DFT results

Task: estimate the DFT-r2SCAN result for a defect pair of an yttrium-for-hafnium substitution and a titanium-for-hafnium substitution (YHf–TiHf) in HZO in Pc (defect with net charge -1 in the polar orthorhombic polymorph, (001) planes occupied alternately by hafnium and zirconium).
Answer: Bader charge of one O atom 0.9 Å from the defect center -1.23 e, Bader charge of one O atom 2.2 Å from the defect center -1.32 e, Bader charge of one O atom 2.5 Å from the defect center (lower value of the 2 types at that distance) -1.34 e, Bader charge of one O atom 2.5 Å from the defect center (higher value of the 2 types at that distance) -1.28 e, Bader charge of one O atom 2.6 Å from the defect center -1.32 e and Bader charge of one O atom 2.8 Å from the defect center -1.31 e

Q: What does harmonic transition-state theory on optB88-vdW//rev-vdW-DF2 give for the elementary step Nb(CH₃)₃Cl₂* ⟶ Nb(CH₃)₂Cl₂* + CH₃* on NbSi₂(10-12) (Si termination) precovered with 3.3 N(CH₃)₂/nm² (1.53 nm² surface supercell) (remark: the same calculation in rev-vdW-DF2 missed its lab check on clean surfaces' barriers; the layer rearranges into a higher form than its reference, and a lower one may exist; the search may have missed a lower arrangement of the layer; may be too fast, as any rise to the separated fragments isn't counted)?
A: The log10 of the forward rate constant in s⁻¹ at 200 °C is 10.9, the log10 of the forward rate constant in s⁻¹ at 300 °C is 11.3, the log10 of the forward rate constant in s⁻¹ at 400 °C is 11.6 and the log10 of the reactive sticking probability at 300 °C, assuming no blocking by the layer is -4.5.